First-principles data

1. a-InGaO (In:Ga = 1:5), O atom (bonded to 2 Ga at 1.80 Å), pristine, quenched model 8: LAK on r2SCAN geometries (remark: such values missed their lab check; a learned potential made the glass) ¹⁷O quadrupole coupling constant (C_Q) -5.87 MHz
2. amorphous InGaZnO₄ (a-InGaZnO₄), O atom (bonded to 3 Ga and 1 Zn; 2.43 Å from the defect) at an O vacancy holding one H (charge -1; as H on metal; the missing O was bonded to 2 In and 1 Zn; nearest metals In at 1.8 Å, In at 1.9 Å, Zn at 2.2 Å, Ga at 2.8 Å and Ga at 3.0 Å): HSE06 on r2SCAN geometries (remark: such values missed their lab check; a learned potential made the glass; the structure isn't a minimum in HSE06; it may ionize in a larger cell; metals trap two of the electrons, and in HSE06 such forms are almost never as stable as charge +1) ¹⁷O quadrupole coupling constant (C_Q) 3.69 MHz
3. amorphous In-Ga-Zn oxide (In:Ga:Zn = 3:2:1), O atom (bonded to 2 In and 2 Ga; 2.64 Å from the defect) at an O vacancy holding one H (charge +1; as H on metal; the missing O was bonded to 1 In, 1 Ga and 1 Zn; nearest metals Ga at 1.8 Å, Zn at 1.9 Å, In at 2.3 Å, Ga at 3.2 Å and Ga at 3.5 Å): LAK on r2SCAN geometries (remark: such values missed their lab check; a learned potential made the glass) ¹⁷O quadrupole coupling constant (C_Q) 4.13 MHz
4. amorphous In-Ga-Zn-O (In:Ga:Zn = 2:3:1), O atom (bonded to 3 Ga; 3.26 Å from the defect) at an O vacancy (charge 0; the missing O was bonded to 2 In, 1 Ga and 1 Zn; nearest metals Zn at 1.4 Å, In at 1.8 Å, In at 2.3 Å, Ga at 2.7 Å and Ga at 3.8 Å): HSE06 on r2SCAN geometries (remark: such values missed their lab check; a learned potential made the glass) ¹⁷O quadrupole coupling constant (C_Q) 5.81 MHz
5. a-GaZnO (Ga:Zn = 5:1), O atom (bonded to 2 Ga and 1 Zn; 3.89 Å from the defect) at interstitial H (charge -1; as H on metal; nearest metals Ga at 1.6 Å, Ga at 2.1 Å, Ga at 2.5 Å, Ga at 3.0 Å and Ga at 3.7 Å): HSE06 on r2SCAN geometries (remark: such values missed their lab check; a learned potential made the glass; usually not the lowest form at this charge; includes a lasting rearrangement of the glass) ¹⁷O quadrupole coupling constant (C_Q) 4.92 MHz
6. amorphous In-Ga-Zn-O (In:Ga:Zn = 1:1:4), O atom (bonded to 2 Ga and 1 Zn at 1.84 to 2.03 Å), pristine, quenched model 6: LAK on r2SCAN geometries (remark: such values missed their lab check; a learned potential made the glass) ¹⁷O quadrupole coupling constant (C_Q) 5.33 MHz
7. amorphous In-Ga-Zn-O (In:Ga:Zn = 3:1:1), O atom (bonded to 2 In and 1 Ga; 3.58 Å from the defect) at an O vacancy with one H 3.6 Å away (charge -1; as H on metal; the missing O was bonded to 3 In; the metals nearest to the vacant site are Ga at 1.7 Å, In at 1.7 Å, In at 2.3 Å, In at 3.1 Å and In at 3.1 Å): LAK on r2SCAN geometries (remark: such values missed their lab check; a learned potential made the glass; it may ionize in a larger cell; metals trap two of the electrons, and in HSE06 such forms are almost never as stable as charge +1) ¹⁷O quadrupole coupling constant (C_Q) 5.30 MHz
8. a-InZnO (In:Zn = 1:1), O atom (bonded to 1 In and 2 Zn at 1.90 to 2.13 Å), pristine, quenched model 6: r2SCAN with semicore states (remark: such values missed their lab check; a learned potential made the glass) ¹⁷O quadrupole coupling constant (C_Q) 1.94 MHz
9. amorphous In-Ga-Zn-O (In:Ga:Zn = 1:2:1), O atom (bonded to 1 In, 2 Ga and 1 Zn; 3.01 Å from the defect) at an O vacancy holding one H (charge -1; as H on metal; the missing O was bonded to 1 In and 2 Ga; nearest metals Ga at 1.9 Å, Ga at 1.9 Å, Zn at 3.0 Å, Ga at 3.1 Å and Ga at 3.2 Å): DFT (r2SCAN) (remark: such values missed their lab check; a learned potential made the glass; it may ionize in a larger cell; metals trap two of the electrons, and in HSE06 such forms are almost never as stable as charge +1; includes a lasting rearrangement of the glass) ¹⁷O quadrupole coupling constant (C_Q) -2.45 MHz, EFG asymmetry parameter η 0.87
10. amorphous In-Ga-Zn-O (In:Ga:Zn = 10:1:1), O atom (bonded to 3 In; 3.10 Å from the defect) at an O vacancy holding one H (charge -1; as H on metal; the missing O was bonded to 4 In; nearest metals In at 2.0 Å, In at 2.5 Å, In at 2.5 Å, Ga at 2.7 Å and In at 3.2 Å): LAK on r2SCAN geometries (remark: such values missed their lab check; a learned potential made the glass; it may ionize in a larger cell; metals trap two of the electrons, and in HSE06 such forms are almost never as stable as charge +1; includes a lasting rearrangement of the glass) ¹⁷O quadrupole coupling constant (C_Q) 3.32 MHz
11. a-GaZnO (Ga:Zn = 2:1), O atom (bonded to 2 Ga and 1 Zn; 3.89 Å from the defect) at an O vacancy (charge +2; the missing O was bonded to 2 Ga and 1 Zn; nearest metals Zn at 2.6 Å, Zn at 3.0 Å, Ga at 3.1 Å, Ga at 3.2 Å and Ga at 3.6 Å): DFT (r2SCAN) (remark: such values missed their lab check; a learned potential made the glass) ¹⁷O quadrupole coupling constant (C_Q) 5.73 MHz, EFG asymmetry parameter η 0.24
12. amorphous In-Ga oxide (In:Ga = 1:2), O atom (bonded to 1 In and 2 Ga at 1.83 to 2.16 Å), defect-free, quenched sample 3: LAK on r2SCAN geometries (remark: such values missed their lab check; a learned potential made the glass; the sign means little, as η is near 1) ¹⁷O quadrupole coupling constant (C_Q) 4.17 MHz
13. amorphous In-Ga-Zn-O (In:Ga:Zn = 4:1:1), O atom (bonded to 2 In, 1 Ga and 1 Zn; 2.40 Å from the defect) at interstitial H (charge +1; as a hydroxyl; nearest metals In at 2.7 Å, Zn at 2.7 Å, Zn at 2.8 Å, In at 2.8 Å and In at 2.9 Å): LAK on r2SCAN geometries (remark: such values missed their lab check; a learned potential made the glass) ¹⁷O quadrupole coupling constant (C_Q) -1.84 MHz
14. amorphous In-Ga-Zn-O (In:Ga:Zn = 5:1:3), O atom (bonded to 3 In and 1 Zn; to 2 In and 2 Zn without the defect; 3.73 Å from the defect) at an O vacancy (charge +2; the missing O was bonded to 1 In, 1 Ga and 1 Zn; nearest metals Ga at 1.8 Å, Zn at 2.1 Å, In at 2.4 Å, Zn at 3.3 Å and In at 3.4 Å): HSE06 on r2SCAN geometries (remark: such values missed their lab check; a learned potential made the glass) ¹⁷O quadrupole coupling constant (C_Q) -1.90 MHz
15. amorphous In-Ga-Zn-O (In:Ga:Zn = 1:4:1), O atom (bonded to 1 In and 2 Ga; 2.67 Å from the defect) at an O vacancy holding one H (charge +1; as H on metal; the missing O was bonded to 1 In and 2 Ga; nearest metals Ga at 2.0 Å, In at 2.1 Å, Ga at 2.2 Å, Ga at 3.1 Å and In at 3.6 Å): LAK on r2SCAN geometries (remark: such values missed their lab check; a learned potential made the glass) ¹⁷O quadrupole coupling constant (C_Q) 4.52 MHz
16. amorphous In-Ga-Zn oxide (In:Ga:Zn = 2:1:2), O atom (bonded to 1 In, 1 Ga and 1 Zn; to 1 In, 1 Ga and 2 Zn without the defect; 2.80 Å from the defect) at interstitial H (charge +1; as a hydroxyl; nearest metals Ga at 2.4 Å, Zn at 2.4 Å, Ga at 2.9 Å, Zn at 3.0 Å and In at 3.3 Å): DFT (r2SCAN) (remark: such values missed their lab check; a learned potential made the glass; the sign means little, as η is near 1) ¹⁷O quadrupole coupling constant (C_Q) 4.56 MHz, EFG asymmetry parameter η 0.94